DFT results

crystal & space group & method & result \\
\hline
Li4Cd & No. 12 & DFT (r2SCAN) & wavelength (dip in reflectance) 440 nm; reflectance (dip in reflectance) 42 % \\
CuP3O8 & C2/m & DFT (r2SCAN) & energy of formation -1.9 eV/atom \\
Zr6FeAg2 & No. 189 & DFT (r2SCAN) & mean Bader charge (Zr) 0.83 e; mean Bader charge (Fe) -1.95 e; mean Bader charge (Ag) -1.52 e \\
PdAuS2 & R-3m & DFT (r2SCAN) & net moment 0.0 μB/atom \\
KNa2YBr6 & No. 146 & r2SCAN+rVV10 & theoretical band gap 5.0 eV \\
Ti4InSnN2 & P-6m2 & DFT (r2SCAN) & elastic constant (C11) 245 GPa; elastic constant (C12) 76.9 GPa; elastic constant (C13) 115 GPa; elastic constant (C33) 266 GPa; elastic constant (C44) 98.9 GPa \\
C10H5IO3 & No. 2 & hybrid DFT (HSE06) & theoretical band gap 3.1 eV \\
ZnCl2 (zinc(II) chloride) & No. 122 & r2SCAN+SOC & valence split off energy 0.094 eV; valence spin splitting 0.00 meV; valence spin splitting coefficient α 0.05 eV Å; conduction spin splitting 0.00 meV \\
Y6GaSe3S2 & No. 12 & DFT (r2SCAN) & states at the Fermi level per eV per atom of its element (Y 4d) 0.57; states at the Fermi level per eV per atom of its element (Ga 4s) 0.004; states at the Fermi level per eV per atom of its element (Ga 4p) 0.21; states at the Fermi level per eV per atom of its element (Se 4p) 0.080; states at the Fermi level per eV per atom of its element (S 3p) 0.050 \\
(H3O)Ag(HSO4)2 & No. 14 & r2SCAN+SOC & valence spin splitting 0.00 meV; valence spin splitting coefficient α 0.00 eV Å; conduction spin splitting 0.00 meV; conduction spin splitting coefficient α 0.00 eV Å \\
HfTa4Nb5 & No. 123 & DFT (r2SCAN) & theoretical band gap with spin-orbit coupling 0.00 eV \\
CaHf2ZrN4 & Imma & DFT (r2SCAN) & absorption of a small sphere in water (400 to 700 nm) 37 μm²/μm³; absorption of a small sphere in water (700 to 1350 nm) 8.0 μm²/μm³ \\